Calculated properties

| compound | symmetry | system | theory | remark | result |
|---|---|---|---|---|---|
| layered hexagonal (held flat) AlN with Mg on 8.33% of the cation sites and Si on 8.33% of the cation sites | - | clamped to the wurtzite phase's (0001) plane at +3% biaxial strain, one quasi-random Al40Mg4Si4N48 cell | DFT (LDA) | not checked against measurements | lattice parameter a 3.187 Å; c 4.215 Å |
| hydroxylated (001)-oriented monoclinic ZrO2 surface with 7.5 × 10¹⁴ bridging OH/cm² | - | band of the bend of OH bonded to two Zr (the 3rd highest in wavenumber of 3 such; 2 modes per cell) at the reacting site before the step O-H* + HfCl4 → O-HfCl3* + HCl, in-plane cell area of 1.1 nm² | r2SCAN+rVV10 | such values missed their lab check in r2SCAN+rVV10; less sure, as it couples to atoms that were held | intensity-weighted band centre (harmonic) 591 cm-1 |
| short-circuited Pt(111)/wurtzite AlN(0001)/Pt(111) capacitor | - | 8 cation planes thick, fcc Pt strained to fit the film, abrupt single-domain model, with 1/3 H added for each outermost cation at its top interface | r2SCAN+rVV10 | not checked against measurements; an electrode reconstructed; such voltages were far off in lab checks, mostly with the wrong sign | built-in potential Vbi (n-type Schottky barrier at the top electrode minus that at the bottom, at D = 0) -0.13 V |
| Co (cobalt metal) | P63/mmc, #194 | He(i) migration, FM | PBEsol on rescaled RPBE geometries | not checked against measurements | [001] migration barrier ΔE_mig without zero-point vibrational energy (ZPVE) 0.06 eV; migration barrier for diffusion along [001] (with zero-point energy from RPBE) 0.01 eV |
| free-standing wz-ZnO(10-10) (bulk space group P6_3mc, thickness of 6 cation layers) | - | 2×1 cell, bare, 1 In on Zn sites and 1 N on O sites per 34 Å² cell, dopants in the outermost cation layer | one-shot HSE06 on r2SCAN+rVV10 orbitals and geometries | not checked against measurements | solution energy (taking up bixbyite In2O3 and NH3 and giving off wurtzite ZnO and H2O) 1.415 eV per In |
| the second transition state in the aqueous cleavage of the Ge-Ge bond of Ge(GeH3)(OH)2-GeH3 (a cluster model of germanium) by water | - | 4 further explicit waters, in pure water, associative path; at this point: Ge-Ge breaks | B3LYP-D4/C-PCM | - | internuclear distance of the scissile Ge–Ge bond to the leaving group 3.367 Å; imaginary frequency magnitude 87 cm-1 |
| a single Nb adatom on bare MgO(100) | - | - | r2SCAN+rVV10 | - | nearest O neighbor distance at the minimum-energy binding site 2.21 Å; zad − z_top(clean) at the lowest-energy site 2.29 Å; net Bader charge at the lowest-energy adsorption site -0.03 e; adatom local spin magnetic moment, magnitude, by Hirshfeld analysis at the energetically most favourable site 4.29 Bohr magnetons |
| bilayer of SnSSe (Se-Sn-S from the bottom) on GaSe sliding from AbbA BaC to AbbA CbA stacking | - | stacking notation starts at the bottom, capitals mark anions, common in-plane lattice imposed on the layers | optB86b-vdW | not checked against measurements | unit-cell parameter 3.762 Å; Δ(V_vac,top − V_vac,bottom) 25.0 mV; switchable 2D sheet polarization (half the size of the change in dipole per area normal to the plane) 0.111 pC/m |
| rearranged form of amorphous Si3N4 with NH2 and NH, then modified (added HCl: 3.4 per nm²) | - | recoil ejection of SiCl(NH2) from the surface, kick along the outward normal to the group SiCl(NH2) as a whole, which has 2 Si-N bonds to the surface and whose Si lies 1.89 Å below the highest atom, 1.16 nm² cell at 0 K | r2SCAN molecular dynamics | not checked against measurements; a learned potential made the glass | estimated outward kinetic energy of the ejected SiCl(NH2) after a recoil of 17.62 eV 3.00 eV; estimated outward kinetic energy of the ejected SiCl(NH2) after a recoil of 18.24 eV 4.44 eV |
| B at the Σ = 19 (331)[1-10] symmetric tilt boundary in face-centered cubic Cu | - | GB solute coverage = 0.9 atoms nm⁻² | RPBE | the same calculation in r2SCAN missed its lab check | minimum segregation energy over all sites, relative to the most stable bulk Cu site (negative if bound) -1.29 eV |
| bimolecular gas-phase exchange WH3(O)Cl + BH3 → WH4(O) + BH2Cl | - | - | collision-limit rate theory on r2SCAN-D4//ωB97X-D3(BJ) | not checked against measurements; no saddle was found, and the real rate may be far lower; the pair may be trapped as a complex | base-10 logarithm of an upper limit to the limiting high-pressure rate constant k∞ in cm³ molecule⁻¹ s⁻¹ at 100 °C -22.4; base-10 logarithm of an upper limit to the limiting high-pressure rate constant k∞ in cm³ molecule⁻¹ s⁻¹ at 200 °C -19.4; base-10 logarithm of an upper limit to the limiting high-pressure rate constant k∞ in cm³ molecule⁻¹ s⁻¹ at 300 °C -17.5; base-10 logarithm of an upper limit to the limiting high-pressure rate constant k∞ in cm³ molecule⁻¹ s⁻¹ at 400 °C -16.1 |
| TiB2 | P6/mmm | V migration by the interstitial mechanism | PBEsol on r2SCAN geometries | not checked against measurements; may not be converged with the cell's size | solution energy at the highest saddle point, relative to bulk V 10.61 eV |